BaSrSnBiO6 in F-43m, no. 216 by DFT-LDA (remark: doubtful: it includes the strain energy of another functional's geometry) → energy of mixing from Ba2SnBiO6 and Sr2SnBiO6 in the Fm-3m structure 2.005 meV/atom